r2SCAN+rVV10 run on Heusler Ni2NbGa(110) slab, no spin finished: surface energy = 2.29 J/m2
DFT-r2SCAN run on ScCu3 (space group I4/mmm), (100) surface finished: surface energy = 1.52 J/m2
DFT-r2SCAN run on U2O5 (space group Pbam) finished: swelling on filling with Li = 2.3 %, mean voltage on filling with Li = 2.05 V, mean binding energy of Li in the voids = 2.05 eV, Li atoms taken up per formula unit = 0.5, energy above rivals once filled with Li = 50 meV per atom
DFT-HSE06 run on DyPoBr (space group Pmmn, No. 59) (remark: 4f levels left out) finished: computed least direct gap = 1.68 eV
DFT-r2SCAN run on Nb6GeSb (space group Pm-3, No. 200) finished: bulk modulus = 182 GPa
r2SCAN+rVV10 run on Rb2CaBr4 (space group I4/mmm, No. 139) finished: computed band gap = 4.74 eV
DFT-r2SCAN run on Cu2Au (space group Cmcm, No. 63) finished: formation energy = -0.04 eV/atom
r2SCAN+rVV10 run on K2Ag2ZrSe4 (space group C222, No. 21) finished: density = 4.57 g/cm³, energy above competing phases = 27 meV/atom, cohesive energy = 3.87 eV/atom